formula	symmetry	system	functional	result
AgHfZr₂	P4/mmm, tetragonal	(110) face, d_slab = 6.7 Å	r²SCAN	mean NN distance 2.994 Å; geometric slab thickness excluding atomic radii 4.458 Å; shortest nearest-neighbor distance 2.918 Å
MgAgAs-type LuPtSb	-	(110) face, d_slab = 6.8 Å	GGA-PBEsol	mean NN distance 2.729 Å; geometric slab thickness excluding atomic radii 4.891 Å; shortest nearest-neighbor distance 2.662 Å
Ge₄MoNb	C2/m, monoclinic	(110) face, d_slab = 9.3 Å	r²SCAN	mean NN distance 2.641 Å; geometric slab thickness excluding atomic radii 8.117 Å; shortest nearest-neighbor distance 2.615 Å
Ir2ZnGa	P4/mmm	(110) surface, 8.5 Å film	r²SCAN	mean NN distance 2.559 Å; geometric slab thickness excluding atomic radii 6.668 Å; shortest nearest-neighbor distance 2.520 Å
Cl₂CoS₂	C2/m, monoclinic	(001) face, d_slab = 13.9 Å	r²SCAN	mean NN distance 2.129 Å; geometric slab thickness excluding atomic radii 13.07 Å; shortest nearest-neighbor distance 1.912 Å
BrCl₂LiMg	P2₁/m, monoclinic	(010) face, d_slab = 9.4 Å	HSE	mean NN distance 2.407 Å; geometric slab thickness excluding atomic radii 8.510 Å; shortest nearest-neighbor distance 2.303 Å
MoNb₂TaW₂	-	slab model of the (100) surface, ca. 10 Å thick, in the ordered crystal's own setting, outermost Mo sites occupied by Co	GGA-PBEsol	mean NN distance 2.642 Å; z_max − z_min of the atomic positions 7.852 Å; first-neighbor distance from a substitutional site to the film's host atoms 2.497 Å
BaGa₂MgZn	I4̄m2, tetragonal	(100) face, d_slab = 4.5 Å	r²SCAN	mean NN distance 2.718 Å; geometric slab thickness excluding atomic radii 3.669 Å; shortest nearest-neighbor distance 2.476 Å
CoLaZn	P6̄2m, hexagonal	(101̄0) face, d_slab = 6.1 Å	r²SCAN	mean NN distance 2.589 Å; geometric slab thickness excluding atomic radii 4.952 Å; shortest nearest-neighbor distance 2.512 Å
Al₂IrV	Fm3̄m, cubic	(110) face, d_slab = 8.5 Å	GGA-PBEsol	mean NN distance 2.582 Å; geometric slab thickness excluding atomic radii 6.593 Å; shortest nearest-neighbor distance 2.529 Å
N₃W₂	P6₃/mmc, hexagonal	2D sheet, 2 layers thick	r2SCAN+D3(BJ)	mean NN distance 2.045 Å; z_max − z_min of the atomic positions 12.84 Å; average spacing between adjacent layers 7.701 Å
Sc₃Y₄	I4/mmm, tetragonal	(110) face, d_slab = 12.1 Å	GGA-PBEsol	mean NN distance 3.181 Å; geometric slab thickness excluding atomic radii 9.617 Å; shortest nearest-neighbor distance 2.996 Å
Fe₈Ga	I4/mmm, tetragonal	(110) face, d_slab = 11.9 Å	r²SCAN	mean NN distance 2.463 Å; geometric slab thickness excluding atomic radii 10.26 Å; shortest nearest-neighbor distance 2.436 Å
La₂Ni₂Sn	P4/mbm, tetragonal	(100) face, d_slab = 7.5 Å	r²SCAN	mean NN distance 2.578 Å; geometric slab thickness excluding atomic radii 6.535 Å; shortest nearest-neighbor distance 2.383 Å
BNU	Cmcm, orthorhombic	(100) face, d_slab = 5.3 Å	r²SCAN	mean NN distance 1.758 Å; geometric slab thickness excluding atomic radii 3.462 Å; shortest nearest-neighbor distance 1.504 Å
BaCuO₆Te	P312, trigonal	(112̄0) face, d_slab = 10.3 Å	r²SCAN	mean NN distance 1.934 Å; geometric slab thickness excluding atomic radii 9.980 Å; shortest nearest-neighbor distance 1.742 Å
AlBaGa₃	-	slab model of the (100) surface, t ≈ 11 Å, outermost Al atoms replaced with Mg	GGA-PBEsol	mean NN distance 2.778 Å; z_max − z_min of the atomic positions 9.802 Å; first-neighbor distance from a substitutional site to the film's host atoms 2.728 Å
Cu4Si	I4/m	(110) surface, 4.0 Å film	r²SCAN	mean NN distance 2.393 Å; geometric slab thickness excluding atomic radii 2.718 Å; shortest nearest-neighbor distance 2.377 Å
FePtCu	Imm2	(110) surface, 8.6 Å film	r²SCAN	mean NN distance 2.589 Å; geometric slab thickness excluding atomic radii 6.556 Å; shortest nearest-neighbor distance 2.579 Å
BeHgS₂	Pna2₁, orthorhombic	(100) face, d_slab = 12.8 Å	HSE	mean NN distance 2.172 Å; geometric slab thickness excluding atomic radii 11.29 Å; shortest nearest-neighbor distance 1.984 Å
Nb₅W₂	I4/mmm, tetragonal	(100) face, d_slab = 4.8 Å	r²SCAN	mean NN distance 2.644 Å; geometric slab thickness excluding atomic radii 2.950 Å; shortest nearest-neighbor distance 2.408 Å
Al₂MgPt₅	I4/mmm, tetragonal	(100) face, d_slab = 8.0 Å	r²SCAN	mean NN distance 2.554 Å; geometric slab thickness excluding atomic radii 6.452 Å; shortest nearest-neighbor distance 2.459 Å
In₂IrMg₄Pt	P6̄m2, hexagonal	(112̄0) face, d_slab = 11.5 Å	r²SCAN	mean NN distance 2.677 Å; geometric slab thickness excluding atomic radii 9.862 Å; shortest nearest-neighbor distance 2.576 Å
Cs₂NiPo₂	Immm, orthorhombic	(010) face, d_slab = 12.6 Å	r²SCAN	mean NN distance 3.098 Å; geometric slab thickness excluding atomic radii 11.89 Å; shortest nearest-neighbor distance 2.653 Å